formula	symmetry	system	functional	remark	result
CaF2	Fm-3m	S on F's site	HSE06	-	closest sulfur–fluorine distance, charge state +5 1.61 angstrom; S off-site displacement, q = +5 1.89 angstrom; closest sulfur–fluorine distance, charge state +3 1.81 angstrom; S off-site displacement, q = +3 1.80 angstrom; closest sulfur–fluorine distance, charge state +1 1.89 angstrom; S off-site displacement, q = +1 0.04 angstrom
gas-phase ion-pair formation e⁻ + PH2(OMe) → PH2⁻ + OCH3⁺ (rearranged) + e⁻	-	-	PBE0-D3(BJ)//ωB97X-D3(BJ)	not checked against measurements	thermochemical reaction threshold ΔE(0 K) 9.39 eV
the reaction Mo(CH2CHCH2)Cp(CO)* → Mo(CH2CHCH2)(CO)* + (Cp)* on Mo(321)	-	-	harmonic transition-state theory on optB88-vdW//rev-vdW-DF2	the same calculation in rev-vdW-DF2 missed its lab check on barriers; the saddle is mainly another motion than the bond's breaking	base-10 logarithm of the forward reaction rate constant in s⁻¹ at 200 °C 10.9; base-10 logarithm of the forward reaction rate constant in s⁻¹ at 300 °C 11.2; base-10 logarithm of the forward reaction rate constant in s⁻¹ at 400 °C 11.5; log10(k_rev/s⁻¹) at 300 °C, per site at unit coverages 4.0
dehydrated amorphous SiO2 with 1.4 free OH groups per nm² and strained, exposed Si atoms	-	reaction Si2H6 → SiH2(SiH3)* + H* (opening one of the surface's Si-O bonds), in-plane cell area 1.45 nm², pressure of the gas 10 Pa	transition-state theory on rev-vdW-DF2//r2SCAN+rVV10	this method missed its lab check on sticking probabilities; a lower, reacted state exists; one patch of a glass that a learned potential made; the slab has a lower form	Arrhenius activation energy referenced to the adsorbed state at 250 °C 0.42 eV; log10(k/s⁻¹) from the adsorbed state at 250 °C 6.6; log10 of the reverse rate constant in s⁻¹ at 250 °C -1.9; base-10 logarithm of the per-site forward rate in s⁻¹ at 250 °C, assuming no reverse reaction -1.0
Ce-doped t-Hf0.5Zr0.5O2 (P42/nmc, 12.5% Ce on cation sites)	-	coherent with the (001) plane of the polar phase at -2% biaxial strain, in its own most stable orientation, one SQS supercell (Hf14Zr14Ce4O64)	r2SCAN+rVV10	-	volume per cation 33.89 Å3; half the trace of the in-plane stress tensor (tensile positive) -3.0 GPa
beta-silicon nitride	P63/m	carbon–hafnium defect pair (C_Si–Hf_Si), charge +1, C1 symmetry, local vibrational mode: the highest of 3, mainly a stretch of N-C	r2SCAN	-	ν_harm 1362 cm-1; harmonic frequency with ¹³C substituted for ¹²C at the defect C atom 1329 cm-1; harmonic wavenumber after ¹⁴N → ¹⁵N isotope substitution at an N site 1.35 Å from the defect C atom 1350 cm-1
gas-phase reaction AlH2Cl → AlCl + H2	-	-	ωB97M-V//PBE0-D3(BJ)	this method missed its lab check on main-group barriers; the program warned about an electronic state	activation enthalpy at 298 K (one step) 323.9 kJ mol⁻¹
cation–anion codoped Pca2₁ ZrO2 (Gd on 6.25% of cation sites, F on 3.12% of anion sites)	-	stress-free, Zr30Gd2O62F2 SQS supercell, one configuration	LDA	-	mean static dielectric constant at fixed strain 24.2; static relative permittivity εr along the long axis a at constant strain 20.6; static dielectric constant along b at fixed strain 26.1; static dielectric constant along the polar c axis at fixed strain 25.9
indium(III) phosphide (InP)	F-43m	substitutional C on the In site at the (111) intrinsic stacking fault, defect charge of +1	PBEsol on rescaled r2SCAN geometries (VASP)	not checked against measurements; uncertain by about 0.005 eV from the potential step across the fault	dopant segregation energy at the site closest to the fault plane, taken from the side of the polar fault with the lower dopant energy, negative values meaning segregation is favored 0.017 eV; minimum segregation energy over sites near the planar fault, for the side of the polar fault on which the defect has the lower energy, negative if bound to the fault -0.030 eV
a-InGaZnO4 obtained at a quenching rate of 270 K ps⁻¹	-	O atom (bonded to 2 In, 1 Ga and 1 Zn; to 1 In, 1 Ga and 1 Zn without the defect; 3.80 Å from the defect) at interstitial H (charge -1; as H on metal; nearest metals Zn at 1.6 Å, Zn at 1.8 Å, In at 2.7 Å, Zn at 3.2 Å and Zn at 3.6 Å)	LAK on r2SCAN geometries	such values missed their lab check; a learned potential made the glass; the structure isn't a minimum in HSE06; usually not the lowest form at this charge	oxygen-17 quadrupolar coupling C_Q 3.01 MHz
CH3CH(CH3)NC(CH3)NC(CH2)CH2(ads) → CH3CH(CH2)NC(CH3)NC(CH2)CH2(ads) + H(ads) on the Cu(111) surface	-	-	RPBE//rev-vdW-DF2	not checked against measurements	reaction energy for separately adsorbed reactants and products 0.87 eV
otherwise H-covered Si(001) with a (2×1) reconstruction	-	reaction Si2H5* + H* → SiH2* + SiH4(g) (elimination from an adsorbed fragment; the group's SiH3 leaves with the other site's H) at neighbouring atoms of two dimers in one row (Si-Si2H5 and Si-H), 2.36 nm² surface cell	rev-vdW-DF2//r2SCAN+rVV10	not checked against measurements	ΔE_rxn (separated products) 1.15 eV; E_rxn, adsorbed final state, no desorption 0.91 eV; product desorption energy 0.24 eV